Simulation summary

r2SCAN run on bixbyite In2O3 (space group Ia-3), interstitial Fe, charge +3, 5 unpaired electrons finished: 2nd to 4th shortest Fe–In interatomic distance = 2.72 Å, radial force constant k_r between Fe and each of the 2nd to 4th closest neighbouring In atoms = 6.3 eV/Å²